Calculated properties

bare, unpassivated (110) RuAl, O atom (bonded to H and C, and to Ru of the surface) of intact adsorbed HCOOH, at a coverage of 1.00/nm² | r²SCAN on r²SCAN+rVV10 geometries (remark: at best metastable, as a reacted form is lower) | Bader charge of O (ground state) -1.15 e | Bader charge of O (with the core hole, counting its charge) -0.81 e | adsorbate's gain of Bader electrons with the core hole (which overstates the charge transfer) 0.58
m-hafnia, substitutional Ag impurity at the Hf site (AgHf), charge state -1 | r2SCAN meta-GGA | Bader charge of O (one atom 3.1 Å from the defect's centre) -1.30 e | Bader charge of O (one atom 3.2 Å from the defect's centre) -1.30 e | Bader charge of Hf (one atom 3.3 Å from the defect's centre) 2.64 e | Bader charge of Hf (one atom 3.5 Å from the defect's centre) 2.64 e | Bader charge of Hf (mean over 3 atoms 3.6 Å from the defect's centre) 2.65 e | Bader charge of Hf (one atom 3.9 Å from the defect's centre) 2.63 e